Computed values

ωB97M-V//ωB97X-D3(BJ) run on gaseous SbCl(NHtBu), name: (tert-butylamido)chloroantimony (remark: not checked against measurements) finished: adiabatic ionization energy (AIE) = 6.81 eV